Calculated properties

We ran r²SCAN on Sb on the Zn site in Zn₂HfO₄ in C2/m, monoclinic (1/10 substitution) and found that its substitutional energy is 3.24 eV. When a neutral Si vacancy in YPd₅Si in P4/mmm, tetragonal (vs. pure elements, 28 atoms/cell) is calculated with HSE (remark: doubtful: it includes the strain energy of another functional's geometry), the ΔE_f is 4.22 eV. When MgCuSnS₄ in Imma, orthorhombic is calculated with r2SCAN+SOC, the DOS near E_F (about ±0.4 eV) is 0.666 states/eV per atom. We ran HSE on the (100) surface of Sc3PdO in I4/mcm (9.0 Å film) (remark: doubtful: it includes the strain energy of another functional's geometry) and found that its surface energy per unit area is 1.45 J/m². We ran HSE on the HfNb₂Ga₂ (100) surface in P4/mbm, tetragonal (thickness t = 14.0 Å) and found that its DOS near E_F (about ±0.2 eV) is 0.658 states/eV per atom. When a neutral O interstitial in Ga₅Al₃N₄P₄ in R3m, rhombohedral (vs. pure elements, 48 atoms/cell) is calculated with MACE-MPA-0 (machine-learned potential), the ΔE_f is -2.58 eV. We ran HSE on Ga4GeSb2Te in I-42m and found that its computed largest E_g near the Fermi energy is 0.864 eV and its computed energy separation between the highest filled and lowest empty states is 0.864 eV. When Y5SnS4 in I4/m is calculated with MACE-MPA-0 (machine-learned potential) (remark: without LO-TO splitting), the top zone-centre optical mode is 256 cm⁻¹. When the (10-10) surface of Y3Ni2AuIn3 in P-62m (19.5 Å film) is calculated with AM05, the work function is 2.91 eV. When the Pb₄SnSSe₄ (100) surface in C2/m, monoclinic (thickness t = 12.3 Å) is calculated with r2SCAN+SOC, the E_vac − E_VBM is 4.82 eV. When Mn on the Rh site in InRhF₆ in R3̄, rhombohedral (1/4 substitution) is calculated with GGA-PBEsol (remark: doubtful), the total magnetic moment per cell is 4 μ_B. We ran r²SCAN on a neutral Sn vacancy in Zn₂SnAs₃ in Cc, monoclinic (periodic cell with 36 atoms) and found that its average outward displacement of the defect's nearest neighbors is -0.772 Å and its maximum host-atom displacement Δr_max is 2.436 Å.